Simulation summary

monoclinic LuWO$_{4}$ (P2/c, no. 13), at 15 GPa by DFT (PBEsol) => density of states within about 0.4 eV of the Fermi level 0.453 states/eV per atom
orthorhombic Lu$_{3}$GaInN$_{5}$ (Imm2, no. 44) by DFT (PBEsol) => mean electron effective mass 0.12 electron masses
Cs2Mg2SnTe4 (C2/m) by DFT (PBEsol) => formation energy -0.85 eV per atom
trigonal ZrSnC$_{2}$ (P3m1, no. 156) by PET-OMAD-S (machine-learned potential) => elastic constant C44 40.40 GPa, Poisson's ratio (Hill average) 0.337, longitudinal speed of sound in a polycrystal 5.812 km/s, transverse speed of sound in a polycrystal 2.884 km/s, elastic Debye temperature 382.0 K